Calculated properties

MS-B86bl gives Cu₂YGeP in I4mm an electronic DOS in a window of about ±0.2 eV centered on the Fermi energy of 0.442 states/eV per atom.
LDA predicts that FePdMn₂N (iron palladium manganese nitride) in P4/mmm has an electronic DOS in a window of about ±0.2 eV centered on the Fermi energy of 1.278 states/eV per atom, a spin polarisation near the Fermi level of 4.41 % and a largest local magnetic moment (spin contribution) of 1.797 μB.
EV93 predicts that SrNiGe₂ (strontium nickel germanide) in Cmcm (+2.4% equibiaxial strain in (010)) has an electronic DOS in a window of about ±0.2 eV centered on the Fermi energy of 0.544 states/eV per atom.
PBEsol predicts that Zr₃MoC₄ (zirconium molybdenum carbide) in I4/mmm (cell parameters taken from Ti₃MoC₄) has an electronic DOS in a window of about ±0.2 eV centered on the Fermi energy of 0.307 states/eV per atom.
PBEsol gives the Mg-Au compound Mg₅Au₃ in Cmmm an electronic DOS in a window of about ±0.2 eV centered on the Fermi energy of 0.289 states/eV per atom.
LDA predicts that hcp Al (under 5 GPa pressure) has an electronic DOS in a window of about ±0.2 eV centered on the Fermi energy of 0.406 states/eV per atom and an average vF of 14.53 10⁵ m/s.
OFR2 predicts that the Fe-Pd compound Fe₂Pd₇ in P3̄1m has an electronic DOS in a window of about ±0.2 eV centered on the Fermi energy of 0.824 states/eV per atom, a spin polarisation near the Fermi level of -55.04 % and a largest local magnetic moment (spin contribution) of 3.221 μB.
optB88-vdW predicts that Ti4AuTl3 in P4/mmm has an electronic DOS in a window of about ±0.2 eV centered on the Fermi energy of 0.922 states/eV per atom.
PBEsol predicts that W₂Nb₂CN₂ in Imm2 (cell parameters taken from Nb₂Cr₂CN₂) has an electronic DOS in a window of about ±0.2 eV centered on the Fermi energy of 0.320 states/eV per atom.
LDA gives SrLi₄P₂ (strontium lithium phosphide) in Cmmm an electronic DOS in a window of about ±0.2 eV centered on the Fermi energy of 0.141 states/eV per atom.
r2SCAN predicts that the Ru-Ag-Cu compound Ru₂AgCu₃ in Amm2 (uniaxially strained by +1.5% along [001]) has an electronic DOS in a window of about ±0.2 eV centered on the Fermi energy of 1.050 states/eV per atom, an energy relative to the unstrained structure of 1.265 meV atom⁻¹ and a σ (uniaxial, tension positive) of 1.918 GPa.
PBEsol gives Cr4FeAl2O in P-3m1 an electronic DOS in a window of about ±0.2 eV centered on the Fermi energy of 1.111 states/eV per atom, a spin polarisation near the Fermi level of 18.62 % and a largest local magnetic moment (spin contribution) of 0.831 μB.